Calculated properties

With HSE06+BSE, we obtain for BaMnZnF6 (space group P312) a lowest direct exciton binding energy of 1.698 eV and a BSE refractive index at 589 nm of 1.476.

Calculations on Rb2MgI3Cl (space group Immm) with HSE06+BSE yield a lowest direct exciton binding energy of 0.588 eV, a lowest bright exciton energy of 3.627 eV and a BSE refractive index at 589 nm of 2.020.

Calculations on Ra2LaBiO6 (space group C2/m) with HSE06+BSE (remark: doubtful) yield a lowest direct exciton binding energy of 0.633 eV and a BSE refractive index at 589 nm of 2.224.

With HSE06+BSE, we obtain for PNO (space group P32) a lowest direct exciton binding energy of 1.444 eV, a lowest bright exciton energy of 6.086 eV and a BSE refractive index at 589 nm of 1.844.